Calculated properties

## gaseous ZnMe(dmae), name: (2-dimethylaminoethoxo)(methyl)zinc
G0W0@ωB97X-D3(BJ)//ωB97X-D3(BJ) results
remark: not checked against measurements
negative of the energy of occupied level 8 relative to vacuum, counted from the highest, degenerate levels grouped: 13.9 eV
negative of the energy of occupied level 9 relative to vacuum, counted from the highest, degenerate levels grouped: 14.6 eV
negative of the energy of occupied level 10 relative to vacuum, counted from the highest, degenerate levels grouped: 14.7 eV
negative of the energy of occupied level 11 relative to vacuum, counted from the highest, degenerate levels grouped: 15.0 eV
negative of the energy of occupied level 12 relative to vacuum, counted from the highest, degenerate levels grouped: 15.8 eV
negative of the energy of occupied level 13 relative to vacuum, counted from the highest, degenerate levels grouped: 15.8 eV

## gaseous SnCl3I, name: trichloroiodotin
G0W0@ωB97X-D3(BJ)//ωB97X-D3(BJ) results
remark: not checked against measurements
negative of the energy of occupied level 8 relative to vacuum, counted from the highest, degenerate levels grouped: 22.2 eV
negative of the energy of occupied level 9 relative to vacuum, counted from the highest, degenerate levels grouped: 25.3 eV
negative of the energy of occupied level 10 relative to vacuum, counted from the highest, degenerate levels grouped: 26.0 eV

## gaseous GaF3(NHMe2), name: (dimethylamine)trifluorogallium
G0W0@ωB97X-D3(BJ)//ωB97X-D3(BJ) results
remark: not checked against measurements
negative of the energy of occupied level 8 relative to vacuum, counted from the highest, degenerate levels grouped: 16.4 eV
negative of the energy of occupied level 9 relative to vacuum, counted from the highest, degenerate levels grouped: 17.0 eV
negative of the energy of occupied level 10 relative to vacuum, counted from the highest, degenerate levels grouped: 18.0 eV
negative of the energy of occupied level 11 relative to vacuum, counted from the highest, degenerate levels grouped: 18.9 eV
negative of the energy of occupied level 12 relative to vacuum, counted from the highest, degenerate levels grouped: 22.9 eV
negative of the energy of occupied level 13 relative to vacuum, counted from the highest, degenerate levels grouped: 24.6 eV

## gaseous Mg(NEtMe)2, name: bis(ethylmethylamido)magnesium
G0W0@ωB97X-D3(BJ)//ωB97X-D3(BJ) results
remark: not checked against measurements
negative of the energy of occupied level 8 relative to vacuum, counted from the highest, degenerate levels grouped: 14.1 eV
negative of the energy of occupied level 9 relative to vacuum, counted from the highest, degenerate levels grouped: 14.7 eV
negative of the energy of occupied level 10 relative to vacuum, counted from the highest, degenerate levels grouped: 15.5 eV
negative of the energy of occupied level 11 relative to vacuum, counted from the highest, degenerate levels grouped: 15.9 eV
negative of the energy of occupied level 12 relative to vacuum, counted from the highest, degenerate levels grouped: 19.1 eV
negative of the energy of occupied level 13 relative to vacuum, counted from the highest, degenerate levels grouped: 21.1 eV

## gaseous Zn(OSiMe3)2, name: bis(trimethylsiloxo)zinc
G0W0@ωB97X-D3(BJ)//ωB97X-D3(BJ) results
remark: not checked against measurements
negative of the energy of occupied level 8 relative to vacuum, counted from the highest, degenerate levels grouped: 13.5 eV
negative of the energy of occupied level 9 relative to vacuum, counted from the highest, degenerate levels grouped: 13.9 eV
negative of the energy of occupied level 10 relative to vacuum, counted from the highest, degenerate levels grouped: 14.4 eV
negative of the energy of occupied level 11 relative to vacuum, counted from the highest, degenerate levels grouped: 14.4 eV
negative of the energy of occupied level 12 relative to vacuum, counted from the highest, degenerate levels grouped: 14.6 eV
negative of the energy of occupied level 13 relative to vacuum, counted from the highest, degenerate levels grouped: 15.5 eV

## gaseous SiClBr3, name: tribromochlorosilane
G0W0@ωB97X-D3(BJ)//ωB97X-D3(BJ) results
remark: not checked against measurements
negative of the energy of occupied level 8 relative to vacuum, counted from the highest, degenerate levels grouped: 24.7 eV
negative of the energy of occupied level 9 relative to vacuum, counted from the highest, degenerate levels grouped: 25.2 eV
negative of the energy of occupied level 10 relative to vacuum, counted from the highest, degenerate levels grouped: 26.5 eV